Simulation summary

* methylated amorphous SiO2 as a model for SiOCH, with 2.8 Si–CH3 nm⁻² and 1.4 OH nm⁻², inhibitor layer of aniline (bound by aniline → C6H6N* + H*, opening a bond of the surface), 0.7 molecules per nm² in a 1.45 nm² surface cell: r2SCAN+rVV10 (remark: one patch of a glass that a learned potential made; sensitive to the site; the slab may have a lower form; this layer may not form) absolute energy of the slab's highest occupied level (vs. vacuum) -5.40 eV, slab CBM vs. vacuum -1.27 eV
* H-terminated Si(111) (one H per top Si atom) with 0.9 H per nm² replaced by I, simulation cell with a 1.15 nm² cross-section parallel to the surface: HSE06//r2SCAN+rVV10 (remark: r2SCAN+rVV10 missed its lab check on level shifts) E_HOMO of the slab (vs. vacuum level) -5.34 eV, LUMO level of the slab relative to vacuum -3.63 eV